Calculated properties

## copper (space group Fm-3m, #225), ordered alloy formed by replacing 1 out of every 16 Cu atoms with Au, charge-neutral Cu₁₅Au supercell (Im-3m) under uniaxial tensile stress along [110]
RPBE results
remark: not checked against measurements; earlier instabilities weren't tested
ideal tensile strength (first peak of the true stress): 4.00 GPa
engineering tensile strain at the peak stress: 7.5 %
change in the ideal tensile strength from the pure host's: -9.8 %